DFT results

- C10H18Br2N4S2Sn (P-1, #2), at a pressure of 3 GPa: r2SCAN+D3(BJ) (remark: doubtful: the cells may differ in a second way, such as a distortion that only some of them made, so their differences needn't come from the stated change) lowest optical phonon at the zone centre (negative if imaginary) 53.91 cm⁻¹
- Al2CuCo (Cmme, #67): PBEsol volume 12 Å³ per atom